bare MgO(100), band of the C-H stretch of CH3 bonded to N (the highest in wavenumber of 3 such; 2 modes per cell) at the reacting site after the step SiMe3(NMe2) → SiMe3* + NMe2*, 1.4 nm² cell / r2SCAN+rVV10 (remark: not checked against measurements; the product may have lower forms) / integrated IR absorption intensity per cell, polarised along the surface normal: 5.4 km/mol